DFT results

hydroxylated monoclinic HfO2(-111), with 2.3 terminal OH and 2.3 bridging OH per nm², Cl atom (in Cl5W; bonded to W, and to Hf of the surface) of reacted WCl6 (split into Cl5W (on Hf and O) and Cl (on Hf)), coverage 0.76 per nm² by HSE06 ΔSCF on r²SCAN+rVV10 geometries (remark: its lab check passed, but had no case like this; other products may be lower) -> Cl 2p3/2 core ionization energy (relative to the vacuum level of the surface with no adsorbate, calibrated using one experimental peak) 204.11 eV
clean β-Si3N4(0001) surface, Cl atom (in Cl4Si2; bonded to Si, and to Si of the surface; Cl-Si 2.41 Å, Cl-surface Si 2.15 Å; one of 2 alike) of reacted Si2Cl6 (split into Cl4Si2 (on N and Si) and 2 × Cl (on Si)), coverage = 0.67/nm2 by PBEsol ΔSCF on r²SCAN+rVV10 geometries (remark: its lab check passed, but had no case like this; the surface is metastable, as it has a lower form; other products may be lower) -> Cl 2p3/2 core ionization energy (relative to the vacuum level of the surface with no adsorbate, calibrated using one experimental peak) 205.56 eV
hydroxylated monoclinic ZrO2(-111), with 4.5 bridging OH per nm², Cl atom (bonded to Si; accepting an H bond from O) of intact adsorbed Si(nPr)Cl3, coverage 0.75 per nm² by HSE06 ΔSCF on r²SCAN+rVV10 geometries (remark: its lab check passed, but had no case like this; partly dissociated, with a bond stretched by over 18%; at best metastable, as a reacted form is lower; a bond of the surface opens) -> Cl 2p3/2 core ionization energy (relative to the vacuum level of the surface with no adsorbate, calibrated using one experimental peak) 203.02 eV
0.25 ML O(hcp)/Ru(0001)-(2×2), Cl atom (bonded to W; one of 2 alike) of intact adsorbed WOCl4, coverage = 0.99/nm2 by PBEsol ΔSCF on r²SCAN+rVV10 geometries (remark: its lab check passed, but had no case like this; at best metastable, as a reacted form is lower) -> BE(Cl 2p3/2) relative to the Fermi edge with single-line experimental calibration 198.04 eV
TiN(111)/Hf0.5Zr0.5O2 (orthorhombic)/TiN(111) + 5.6 O/nm², added Cl atom (bonded to 6 Ti at 2.33 to 2.49 Å; 0.9 Å into the electrode from the electrode's outer plane that the polarization points towards) at Cl on N's site (0.9 Å into the electrode from the electrode's outer plane that the polarization points towards) in a stack by r²SCAN ΔSCF (remark: atoms' shifts narrowly missed their lab check; one small model of the interface; the oxide has a head-to-head domain wall) -> Cl 2p3/2 XPS peak position in binding energy (E_F = 0, calibrated to one measured peak) 201.67 eV
hydroxylated hexagonal La2O3(0001), with 10.0 OH per nm², Cl atom (in Cl3Si; bonded to Si; one of 3 alike) of reacted SiCl4 (split into Cl3Si (on O) and Cl (on La)), coverage 0.83 per nm² by PBEsol ΔSCF on r²SCAN+rVV10 geometries (remark: its lab check passed, but had no case like this; one of several forms of this termination; the surface is metastable, as it has a lower form; other products may be lower; a little less sure, as it converged slowly) -> Cl 2p3/2 core ionization energy (relative to the vacuum level of the surface with no adsorbate, calibrated using one experimental peak) 203.78 eV
bare Cu(111) slab, Cl atom (bonded to Al, and to Cu of the surface; Cl-Al 2.20 Å, Cl-surface Cu 2.60 Å) of intact adsorbed Al2Cl6, coverage = 1.14/nm2 by PBEsol ΔSCF on r²SCAN+rVV10 geometries (remark: its lab check passed, but had no case like this; partly dissociated, with a bond stretched by over 18%; at best metastable, as a reacted form is lower) -> BE(Cl 2p3/2) relative to the Fermi edge with single-line experimental calibration 198.53 eV
clean In0.5Ga0.5As(110) surface, Cl atom (bonded to As and In of the surface) of reacted ClF3 (split into Cl (on As and In), F (on Ga), F (on In) and F (on Ga and In)), coverage = 0.69/nm2 by r²SCAN ΔSCF on r²SCAN+rVV10 geometries (remark: its lab check passed, but had no case like this; the alloy is an ordered stand-in; other products may be lower) -> Cl 2p3/2 core ionization energy (relative to the vacuum level of the surface with no adsorbate, calibrated using one experimental peak) 203.77 eV
bare Co(0001) slab, Cl atom (bonded to Zr, and to Co of the surface; one of 2 alike) of intact adsorbed ZrCl4, coverage = 1.19/nm2 by RPBE ΔSCF on r²SCAN+rVV10 geometries (remark: its lab check passed, but had no case like this) -> BE(Cl 2p3/2) relative to the Fermi edge with single-line experimental calibration 198.49 eV
amorphous SiO2 surface at a coverage of 4.1 OH per nm², Cl atom (in Cl2Mo; bonded to Mo; Cl-Mo 2.27 Å) of the adsorbed product of the step O-H* + (O)2MoCl3* → (O)3MoCl2* + HCl (earlier: MoCl5 binds at O-H and loses Cl as HCl, then the grafted group loses Cl as HCl to another O-H), coverage = 0.69/nm2 by r²SCAN ΔSCF on r²SCAN+rVV10 geometries (remark: its lab check passed, but had no case like this; one small patch, and a learned potential made the glass; the surface is metastable, as it has a lower form; the product may have lower forms) -> Cl 2p3/2 core ionization energy (relative to the vacuum level of the surface with no adsorbate, calibrated using one experimental peak) 204.78 eV
Si0.5Ge0.5(100)(2×1) surface with one chlorine atom bonded to each end of every dimer, surface Cl atom (bonded to Si and Ge; 0.8 Å below the adsorbate-free surface's top heavy atom) beside intact adsorbed O2, coverage = 0.82/nm2 by HSE06 ΔSCF on r²SCAN+rVV10 geometries (remark: one random arrangement of the alloy; at best metastable, as a reacted form is lower; a bond of the surface opens) -> Cl 2p3/2 core ionization energy (relative to the vacuum level of the surface with no adsorbate, calibrated using one experimental peak) 205.68 eV
bare Ni(111), Cl atom (in Cl4Mo; bonded to Mo, and to Ni of the surface; one of 2 alike) of the adsorbed product of the step MoCl5 → MoCl4* + Cl*, coverage 1.20 per nm² by RPBE ΔSCF on r²SCAN+rVV10 geometries (remark: its lab check passed, but had no case like this; the product may have lower forms) -> BE(Cl 2p3/2) relative to the Fermi edge with single-line experimental calibration 198.38 eV
bare Pt(111) slab, Cl atom (in Cl3Ti; bonded to Ti) of the adsorbed product of the step TiCl4 → TiCl3* + Cl*, coverage = 0.94/nm2 by RPBE ΔSCF on r²SCAN+rVV10 geometries (remark: its lab check passed, but had no case like this; the program warned about the relaxation's electronic state; the product may have lower forms) -> BE(Cl 2p3/2) relative to the Fermi edge with single-line experimental calibration 198.03 eV
GaN(10-10), with one F on each top Ga and one H on each top N, Cl atom (bonded to Ga of the surface; accepting an H bond from N) of reacted SiMe3Cl (split into C3H9FSi (with F from the slab, with no bond to the surface) and Cl (on Ga)), coverage = 1.01/nm2 by r²SCAN ΔSCF on r²SCAN+rVV10 geometries (remark: its lab check passed, but had no case like this; other products may be lower) -> Cl 2p3/2 core ionization energy (relative to the vacuum level of the surface with no adsorbate, calibrated using one experimental peak) 205.02 eV
OH-terminated AlN(0001) with H2O replacing OH on one in four of the top Al atoms, Cl atom (bonded to Zr; accepting an H bond from O; one of 4 alike) of intact adsorbed ZrCl4, coverage = 1.00/nm2 by r²SCAN ΔSCF on r²SCAN+rVV10 geometries (remark: its lab check passed, but had no case like this; the slab has an unscreened polarization field; the surface is metastable, as it has a lower form; partly dissociated, with a bond stretched by over 18%; the slab's own field lowers the top's lines by roughly 0.55 eV against the substrate's; a bond of the surface opens) -> Cl 2p3/2 core ionization energy (relative to the vacuum level of the surface with no adsorbate, calibrated using one experimental peak) 202.72 eV
(2×1)-reconstructed Si(100) surface with each dimer atom capped by one Cl, surface Cl atom (bonded to Al of the adsorbate; 2.7 Å above the adsorbate-free surface's top heavy atom) beside reacted AlHMe2 (split into CH4AlCl (with Cl from the slab, on Cl) and CH3 (on Si)), coverage = 0.85/nm2 by PBEsol ΔSCF on r²SCAN+rVV10 geometries (remark: its lab check passed, but had no case like this; other products may be lower) -> Cl 2p3/2 core ionization energy (relative to the vacuum level of the surface with no adsorbate, calibrated using one experimental peak) 203.85 eV
structurally distorted (100)-oriented cubic TaN with a bare surface, Cl atom (bonded to Mo, and to Ta of the surface; Cl-Mo 2.56 Å, Cl-surface Ta 2.46 Å; one of 2 alike) of intact adsorbed MoOCl4, coverage = 0.65/nm2 by RPBE ΔSCF on r²SCAN+rVV10 geometries (remark: its lab check passed, but had no case like this; the thin slab distorts; the surface is metastable, as it has a lower form; partly dissociated, with a bond stretched by over 18%; the slab is probably too thin, so it may be 0.4 eV off; at best metastable, as a reacted form is lower) -> BE(Cl 2p3/2) relative to the Fermi edge with single-line experimental calibration 198.93 eV
Al2O3 on As-terminated GaAs(001), added Cl atom (bonded to 1 Al at 2.32 Å; 0.2 Å into the GaAs from the interface) at an As dangling bond (backed by two Ga) with added Cl (charge 0; 0.5 Å into the GaAs from the interface) in a stack by PBEsol ΔSCF on HSE06 geometries (remark: atoms' shifts narrowly missed their lab check; one small model of the interface; the passivant doesn't stay bonded at the defect; the defect has rebonded away from its first site) -> chlorine 2p3/2 core-electron binding energy (ref. GaAs VBM, single-line experimental calibration) 198.30 eV
bare α-Al2O3(0001), Cl atom (bonded to Sn, and to Al of the surface) of intact adsorbed SnCl4, coverage 0.73 per nm² by HSE06 ΔSCF on r²SCAN+rVV10 geometries (remark: its lab check passed, but had no case like this; partly dissociated, with a bond stretched by over 18%; at best metastable, as a reacted form is lower) -> Cl 2p3/2 core ionization energy (relative to the vacuum level of the surface with no adsorbate, calibrated using one experimental peak) 204.29 eV
bare Ir(111) slab, Cl atom (bonded to W) of intact adsorbed WOCl4, coverage = 0.98/nm2 by RPBE ΔSCF on r²SCAN+rVV10 geometries (remark: its lab check passed, but had no case like this; partly dissociated, with a bond stretched by over 18%; at best metastable, as a reacted form is lower; a charge-transfer final state, so the main line may lie higher) -> BE(Cl 2p3/2) relative to the Fermi edge with single-line experimental calibration 198.12 eV
bare Al(111) slab, Cl atom (bonded to Al of the surface) of the adsorbed product of the step BCl3 → BCl2* + Cl*, coverage = 0.91/nm2 by PBEsol ΔSCF on r²SCAN+rVV10 geometries (remark: its lab check passed, but had no case like this; the product may have lower forms) -> BE(Cl 2p3/2) relative to the Fermi edge with single-line experimental calibration 198.16 eV
bare CoSi2(111), ending in a Si-Co-Si trilayer, Cl atom (bonded to Mo, and to Si of the surface; one of 2 alike) of intact adsorbed MoCl5, coverage 0.91 per nm² by RPBE ΔSCF on r²SCAN+rVV10 geometries (remark: its lab check passed, but had no case like this; at best metastable, as a reacted form is lower) -> BE(Cl 2p3/2) relative to the Fermi edge with single-line experimental calibration 198.94 eV